Simulation summary

DFT (PBEsol) gives hexagonal ordered Si0.5Sn0.5 [P63/mmc] a frequency of the lowest Γ-point optical mode (negative values denote imaginary frequencies) of 40.69 1/cm.
PET-OMat-S (machine-learned potential) predicts that tetragonal Cd2OS [P4/mmm] (-0.5% (110) biaxial strain) has a volume of 17.3 Å³/atom.
In experiments on S (Fddd), the Young's modulus is 19.4 GPa. In experiments on S (amorphous, glassy), the shear modulus is 2.1 GPa (273 K). r2SCAN meta-GGA gives trigonal sulfur (S) [P3221] a modulus of rigidity (Hill average) of 6.49 GPa, a Hill-averaged Young's modulus of 16.51 GPa, a second-order elastic constant C11 of 8.13 GPa, a second-order elastic constant C12 of 3.21 GPa and a second-order elastic constant C13 of 5.67 GPa.
SCAN predicts that orthorhombic CaCu3Zn2 [Cmmm] ([100] axis strained by +3%, remaining dimensions unchanged) (remark: doubtful: the k-mesh, or the interpolation on it, may be too coarse) has a density of states N(E) averaged over approximately EF ± 0.2 eV of 0.428 states/eV per atom.